Q: What does GLLB-SC give for Ba2CdN2 (I4/mmm) (-0.5% uniaxial strain along [110]) (remark: doubtful)?
A: The hole mass (harmonic mean over directions) is 0.960 m_e.

Q: What does DFT (PBEsol) give for In₂GaAlAs₄ (P3m1)?
A: The formation energy is -0.25 eV/atom.

Q: What does PET-OMat-S (machine-learned potential) give for Ag2NiAl4 (R-3m)?
A: The formation energy is -0.14 eV/atom.

Task: estimate the MACE-MPA-0 (machine-learned potential) result for Pb₂SnTi₃O₉ (P4/mmm).
Answer: volume 12.5 Å³/atom

Q: What does DFT-LDA give for FeOF (P41212) (remark: not the ground state)?
A: The theoretical band gap is 0.00 eV.

Q: What does PET-MAD-S 1.6 (machine-learned potential) give for YGa₃ (Pm-3m) (-2% (001) biaxial strain)?
A: The lowest optical phonon at the zone centre (negative if imaginary) is 40.73 cm⁻¹.

Task: estimate the r2SCAN meta-GGA result for HfZrMo₄O₁₆ (Pm) (+0.8% (001) biaxial strain).
Answer: energy relative to the unstrained cell 0.638 meV/atom and mean in-plane stress, positive in tension 0.926 GPa

Q: What does HSE06 hybrid DFT give for SrRhPdO₆ (P312) (remark: doubtful)?
A: The theoretical band gap is 0.74 eV.

Q: What does DFT (PBEsol) give for PNO (I2₁2₁2₁) (remark: doubtful)?
A: The mean electron effective mass is 0.88 m_e.

Task: estimate the MS-PBEl result for CrPt₅ (Pm) (uniaxial [010] strain of +1.2%).
Answer: net magnetic moment 0.00 μB/atom

Task: estimate the HSE06+D3 result for GeIBr2 (C2/m) (at 1 GPa).
Answer: lattice constant a 6.908 Å, lattice constant b 11.47 Å, lattice constant c 7.810 Å, density 4.106 g/cm³, mean distance to the nearest neighbour 2.339 Å and shortest distance from Ge to its first shell of neighbours 2.291 Å

Task: estimate the PET-MAD-S 1.6 (machine-learned potential) result for D019 Ti₃Sn (uniaxial [0001] strain of -0.75%).
Answer: energy relative to the unstrained cell 0.562 meV/atom and uniaxial stress, positive in tension -1.303 GPa

Task: estimate the r2SCAN meta-GGA result for CsNa₂P (R3m).
Answer: mean electron effective mass 0.15 m_e

Task: estimate the SevenNet-l3i5 (machine-learned potential) result for BaMn₂Ge₂ (I4/mmm) (remark: doubtful: it relaxed to a cell whose proportions differ from the given one's by over 8%).
Answer: volume 21.1 Å³/atom

Q: What does DFT-LDA give for CdSn₃O₄ (P4mm) (at the lattice parameters of MgSn₃O₄)?
A: The theoretical smallest direct gap is 1.161 eV.

Q: What does PET-OMAD-S (machine-learned potential) give for Sc2Ni2Zn (Immm) (-2.25% biaxial strain in the (010) plane, other dimensions held)?
A: The energy relative to the unstrained cell is 12.21 meV/atom and the mean in-plane stress, positive in tension is -5.965 GPa.